DFT results

* F-decorated V_O near the interface between the (001) face of monoclinic HfO2 and amorphous SiO2, z = 0.2 Å into m-HfO2, with z = 0 at interface 1: r2SCAN (remark: one site in one model; the defect moves or rebonds away from this site; includes a wider rearrangement of the stack; its depth differs with its charge; the same calculation in HSE06 missed its lab check) thermodynamic transition level ε(+1/-1) referenced to the valence band maximum of monoclinic HfO2 3.63 eV